{"formula": "Hf₂PdZn", "sg": "P4/mmm", "xc": "PBEsol", "D(E) averaged from about 0.4 eV below to about 0.4 eV above E_F [states/eV per atom]": 0.764}
{"formula": "PbBrCl", "sg": "P-421m", "case": "2 + 2 superlattice", "xc": "PBE", "m_h* (harmonic average over directions) [m_e]": 1.237}
{"formula": "Rb₂Li₂SeS", "sg": "Pmm2", "case": "3 + 3 superlattice", "xc": "HSE06@PBE", "theoretical band gap [eV]": 3.45}
{"formula": "Pd2SiGe", "sg": "Pmc21", "case": "1 + 1 superlattice", "xc": "r²SCAN+rVV10", "D(E) averaged from about 0.4 eV below to about 0.4 eV above E_F [states/eV per atom]": 0.259}
{"formula": "LiSc", "sg": "P4/nmm", "case": "2 + 2 superlattice", "xc": "r2SCAN", "mean atomic volume [Å³/atom]": 23.2}
{"formula": "Cu₃RhN", "sg": "Pm-3m", "xc": "BLYP", "largest on-site spin moment [Bohr magnetons]": 0.274}
{"formula": "PbHfN₂", "sg": "Ima2", "xc": "r2SCAN", "remark": "doubtful", "m_h* (harmonic average over directions) [m_e]": 0.877}
{"formula": "Al₂AsP", "sg": "P3m1", "case": "2 + 2 superlattice", "xc": "PBEsol", "m_h* (harmonic average over directions) [m_e]": 0.338}
{"formula": "Co2Zn2O2TeSe", "sg": "P3m1", "case": "2 + 2 superlattice", "xc": "PBEsol", "mean atomic volume [Å³/atom]": 16.4}
{"formula": "LaScO₃", "sg": "P6₃/mmc", "xc": "PBE", "formation energy [eV atom⁻¹]": -3.46}
{"formula": "TaNb₅N₆", "sg": "P-62m", "xc": "SevenNet-0 (machine-learned potential)", "mean atomic volume [Å³/atom]": 10.9}
{"formula": "Fe₂CoRhN", "sg": "P4/mmm", "case": "1 + 1 superlattice", "xc": "r2SCAN", "D(E) averaged from about 0.4 eV below to about 0.4 eV above E_F [states/eV per atom]": 0.732, "spin polarization near the Fermi level [%]": -55.53, "largest on-site spin moment [Bohr magnetons]": 2.912}
{"formula": "Co₃Ni₃N₂", "sg": "P312", "case": "2 + 2 superlattice", "xc": "PBE", "remark": "doubtful: it includes the strain energy of another functional's geometry", "formation energy [eV atom⁻¹]": 0.00}
{"formula": "LaYBr3Cl3", "sg": "P-6", "case": "1 + 1 superlattice", "xc": "MACE-MPA-0 (machine-learned potential)", "single-crystal elastic constant C44 [GPa]": 26.19, "highest zone-center phonon frequency of the computed cell [cm-1]": 230.3}
{"formula": "TiSe₂", "sg": "I-42d", "experiment": "TiSe2 (hexagonal, P-3m1): density 5.26 g/cm³", "xc": "PBEsol", "density [g cm⁻³]": 4.229, "mean NN distance [Å]": 2.390, "a [Å]": 5.582, "lattice constant c [Å]": 10.38, "average distance from Ti to its 4 nearest neighbors [Å]": 2.390}
{"formula": "BaCaNb₂O₆", "sg": "Amm2", "xc": "r2SCAN", "a [Å]": 8.098, "b-axis lattice constant [Å]": 5.714, "lattice constant c [Å]": 5.751, "density [g cm⁻³]": 5.732, "mean NN distance [Å]": 2.150, "average distance from Nb to its 6 nearest neighbors [Å]": 2.026}